| compound | case | theory | intrinsic atomic orbital charge on the central Si [e] | intrinsic atomic orbital charge on the leaving Si [e] |
|---|---|---|---|---|
| the third transition state in the aqueous cleavage of the Si-Si bond of SiF2-Si on an edge of a ten-atom cage cut from silicon and capped with H, as on a (100) face (a cluster model of silicon) by HF2⁻ | 3 further explicit waters, etchant at 1 mol/L, associative path; at this point: H transfer | ωB97M-V/SMD//B3LYP-D4 | 1.66 | -0.14 |